{"compound": "trigonal In3NPSb", "space_group": "No. 156", "system": "neutral vacancy on the N sublattice (V_{N}), periodic cell with 24 atoms", "method": "DFT-PBEsol", "DOS within ~0.4 eV of EF [states/eV per atom]": 0.286}
{"compound": "trigonal ordered PtS0.4Se1.6", "space_group": "No. 164", "system": "neutral Se-on-S antisite defect (Se_{S}), periodic cell with 45 atoms", "method": "r2SCAN+rVV10", "DOS within ~0.4 eV of EF [states/eV per atom]": 0.211}
{"compound": "Nb3HfO8", "space_group": "Immm", "system": "N substituting for O (site 3 of 5), 1 in 16", "method": "DFT-r2SCAN", "DOS within ~0.4 eV of EF [states/eV per atom]": 0.191}
{"compound": "orthorhombic Ru2WZr3Si3", "space_group": "No. 38", "system": "Hf at the Zr position (Hf_{Zr}) (site 1 of 2), x_Hf = 11.1%", "method": "DFT-PBEsol", "DOS within ~0.4 eV of EF [states/eV per atom]": 0.384}
{"compound": "orthorhombic Sn8PdCu", "space_group": "No. 21", "method": "DFT-PBE", "DOS within ~0.4 eV of EF [states/eV per atom]": 0.411}
{"compound": "MoPt2Si3", "space_group": "Pmc21", "system": "neutral B interstitial, 24-atom cell", "method": "DFT-PBE", "DOS within ~0.4 eV of EF [states/eV per atom]": 0.310}
{"compound": "rhombohedral ordered Sn0.4Si0.1Ge0.5", "space_group": "No. 160", "method": "DFT-r2SCAN", "DOS within ~0.4 eV of EF [states/eV per atom]": 0.101}
{"compound": "tetragonal Si3C", "space_group": "No. 115", "system": "As at the Si position (As_{Si}) (next to 4 Si), +1.2% biaxial strain in the (001) plane, 1/24 doping", "method": "AM05", "DOS within ~0.4 eV of EF [states/eV per atom]": 0.109}
{"compound": "L12 Fe3Al", "space_group": "No. 221", "method": "LAK", "DOS within ~0.4 eV of EF [states/eV per atom]": 0.430, "spin polarization around the Fermi energy [%]": -34.12, "largest single-site spin moment (m_max) [μB]": 2.604, "measured": "Fe3Al (bcc, CsCl superlattice): ordered moment = 2.14 μB (for Fe, Fe II site)"}
{"compound": "tetragonal ordered PtGe0.5Si0.5", "space_group": "No. 99", "system": "neutral Ge-on-Pt antisite defect (Ge_{Pt}) (next to 4 Ge and 2 Si), periodic cell with 32 atoms", "method": "DFT-PBEsol", "DOS within ~0.4 eV of EF [states/eV per atom]": 0.309}
{"compound": "hcp Zn", "space_group": "P63/mmc", "system": "Cd substituting for Zn, 6.25% Cd", "method": "DFT-PBE", "DOS within ~0.4 eV of EF [states/eV per atom]": 0.235}
{"compound": "rhombohedral GeSb2Se4", "space_group": "No. 166", "system": "neutral vacancy on the Se sublattice (V_{Se}) (next to 3 Ge and 3 Se), biaxial ε∥ = +1.5%, (0001) plane in the ordered lattice's basis, cell size 28 atoms", "method": "DFT-PBEsol", "DOS within ~0.4 eV of EF [states/eV per atom]": 0.353}